DD-r2SCAN run on β-gallium(III) oxide, gallium-site osmium, on the Ga site with 6 O neighbours at a mean 2.00 Å, net spin 2 μB at charge +1 and 1 μB at charge 0 (remark: such values missed their lab check) finished: E_rel (q = +1, from the q = 0 geometry) = 0.87 eV, S (q = +1, from the q = 0 geometry) = 14, energy of the effective phonon mode at charge +1, 1D configuration coordinate for the +1/0 transition = 55 meV, E_rel (q = 0, from the q = +1 geometry) = 0.86 eV, S (q = 0, from the q = +1 geometry) = 14, energy of the effective phonon mode at charge 0, 1D configuration coordinate for the +1/0 transition = 54 meV
transition-state theory on HSE06-D3(BJ)//r2SCAN+rVV10 run on amorphous-phase SiO2, θ(F) = 4.1 nm⁻², etch step (*O)SiF3 + Cl(g) → *O• + SiClF3(g) (Cl• breaking the last Si-O back bond, from the Si side; once the site has reacted with 1 HF), at a site where one Si atom starts bonded to F at 1.56, F at 1.56, F at 1.57, O at 1.60 Å, 1.45 nm² cell (remark: this method missed its lab check on barriers; one patch of a glass that a learned potential made; one site of one small amorphous model; semilocal DFT tends to lower or remove radicals' barriers; the products lie above the transition state; the surface is metastable, as it has a lower form) finished: log10 of the rate constant (s⁻¹) from the adsorbed state at 25 °C = -7.3, log10 of the rate constant (s⁻¹) from the adsorbed state at 250 °C = 0.9
CCSD(T)//ωB97X-D3(BJ) run on the gas-phase oxidative addition NiCl2 + CH3OH → NiH(CH3O)Cl2 (remark: the same calculation in ωB97M-V missed its lab check on transition metals' reaction enthalpies; a species has a lower, rearranged form; a species is a high-lying triplet, not what would really form) finished: enthalpy change of the reaction at 298 K = 205.5 kJ mol⁻¹
rev-vdW-DF2 run on unmodified rhenium (0001), ordered monolayer of the carboxylic acid C19H38O2 (R-COOH → RCOO* + ½ H2, R = octadecyl) (remark: not checked against measurements; a small difference, which magnifies errors) finished: grafting energy per additional molecule between grafting densities of 3.81 and 4.36 nm⁻² (negative = favourable) = -3.0 eV, grafting energy per additional molecule between grafting densities of 4.36 and 5.08 nm⁻² (negative = favourable) = -2.3 eV